Computed values

Crystal  Space group  Method  Formation energy [eV per atom]
CrTlNa2Br6  R3  r2SCAN+U+rVV10  -1.3
Y3Zn2Al  P-3m1  r2SCAN  -0.4
Sc3GeC  Cmcm  r2SCAN  -0.8
Tl2Fe(SO4)2·6H2O Tutton salt  -  r2SCAN+U  -1.3
ordered Au2In0.5Ga0.5Sn  Imma  r2SCAN  -0.1
HfMnAu4  P4/mmm  r2SCAN  -0.4
Eu2GdSbO6  I4/m  r2SCAN  -2.8
PaPbTl2Cl8  Pmmm  r2SCAN+rVV10  -1.7
AlPt5Pd2  Pbam  r2SCAN  -0.4
Zr3AlC  Cmcm  r2SCAN  -0.7
Ag2PdBa6  P21/c  r2SCAN  -0.3
Al5MgSc6  Cmmm  r2SCAN  -0.4
ordered Sn0.5Ge0.5Cl2  C2/m  r2SCAN+rVV10  -1.0
Ca2PtSn3  Cm  r2SCAN  -0.7
MgPbO3  R3c  r2SCAN  -1.8
MnIBr2  Cm  r2SCAN+U+rVV10  -0.8
ordered PuBr0.5Cl2.5  Pm  r2SCAN+U  -2.4
ZrCoRhSi2  I-4m2  r2SCAN  -0.9
Al2CaSi2  I4/mmm  r2SCAN  -0.2
Cr2NaCs3Cl9  P-3m1  r2SCAN+U+rVV10  -1.9
Ir3RhCa2  R-3m  r2SCAN  -0.5
NiTi2P2  P63/mmc  r2SCAN  -1.2
Zr4ON  C2/c  r2SCAN  -1.6
K2PaNp2Se6  C2/m  r2SCAN+rVV10  -1.7